First-principles data

CuHg₂GaS₄ (space group I-42m, tetragonal) | GGA-PBEsol | E_f: -0.4 eV atom⁻¹
TaCl₃Br (space group Immm, orthorhombic) | r²SCAN+D3(BJ) | computed widest band gap in the vicinity of the Fermi level: 1.416 eV | computed energy of the lowest unoccupied state relative to the highest occupied state: 1.416 eV
Cd₂Zn₃S₃Se₂ (space group Imm2, orthorhombic) | PET-OMAD-S+D3(BJ) (machine-learned potential) | E_f: -0.7 eV atom⁻¹
Nb3Ag2 (space group I4/mmm), (110) surface, 4.7 Å film | r2SCAN meta-GGA | E_surf: 1.7 J/m²
BaNiGa₃ (1 0 0) surface (space group I4mm, tetragonal), d_slab = 4.4 Å | SevenNet-l3i5 (machine-learned potential) | E_surf: 0.5 J/m²
Zr₂TiN₂ (space group C2/m, monoclinic), neutral Ti-on-Zr antisite defect (Ti_Zr) (4-fold site), 30-atom host supercell, chemical potentials taken from the elemental phases | HSE06 hybrid DFT (remark: doubtful: it includes the strain energy of another functional's geometry) | defect formation enthalpy ΔH_f: 0.4 eV
TaMo₃S₇Te (space group P3m1, trigonal), neutral Mo vacancy defect (Vac_Mo) (site 3 of 3), 36-atom supercell | r²SCAN+rVV10 (remark: doubtful: the average over energy may be far from the value at the Fermi level itself, and can even change the other way) | density of states N(E) averaged over approximately E_F ± 0.4 eV: 0.355 states/eV per atom
hexagonal La₂O₃ (space group P-3m1, trigonal), Cd at the La position (Cd_La), 1 in every 18 substituted | GGA-PBEsol | energy of substitution: 7.8 eV
RuIr₃Co, (001)-oriented slab, film thickness ~10 Å, plane indexed on the ordered lattice, Rh replacing the outermost Ir atoms | GGA-PBEsol | WF: 5.1 eV
Ti₃Pd₇ (1 0 0) surface (space group C2/m, monoclinic), d_slab = 6.9 Å | r²SCAN+SOC (remark: doubtful: it includes the strain energy of another functional's geometry) | E_surf: 2.0 J/m²
Pb₃SnSe₄ (space group Pmn2₁, orthorhombic), neutral Sn-on-Se antisite defect (Sn_Se) (site 2 of 3), 32-atom supercell | GGA-PBEsol | computed energy of the lowest unoccupied state relative to the highest occupied state: 0.000 eV
Sc₂GaAl₂N₅ (space group Imm2, orthorhombic), neutral N self-interstitial (Nᵢ), 50-atom host supercell, chemical potentials taken from the elemental phases | GGA-PBEsol | defect formation enthalpy ΔH_f: 1.9 eV
Sc₂TeSe (11-20) surface (space group P-6m2, hexagonal), d_slab = 3.9 Å | GGA-PBEsol | WF: 3.8 eV
IrPd2Zn5 (space group I4/mmm), (100) surface, 5.8 Å film | r2SCAN meta-GGA | computed energy gap: 0.0 eV
ZnHfN₂ (10-10) surface (space group R-3m, rhombohedral), d_slab = 9.5 Å | r2SCAN meta-GGA | average nearest-neighbor distance ⟨d_NN⟩: 1.963 angstrom | distance between the top and bottom atomic planes of the slab: 9.962 angstrom | shortest interatomic contact: 1.813 angstrom
CuMoO₄-III, H at the O position (H_O) (next to 1 Mo), 1 in every 16 substituted | GGA-PBEsol (remark: not the ground state) | energy of substitution: 2.1 eV